Q: What does r2SCAN meta-GGA give for an O atom (bonded to 1 In, 1 Ga and 1 Zn; 3.82 Å from the defect) at interstitial H (charge -1; as H on metal; nearest metals In at 1.8 Å, Ga at 2.8 Å, In at 3.1 Å, In at 3.1 Å and Zn at 3.2 Å) in InGaZnO4 in a low-density amorphous state at 4.75 g/cm³ (remark: such values missed their lab check; a learned potential made the glass; usually not the lowest form at this charge)?
A: The C_Q(¹⁷O) is 3.25 MHz and the quadrupolar asymmetry parameter ηQ is 0.85.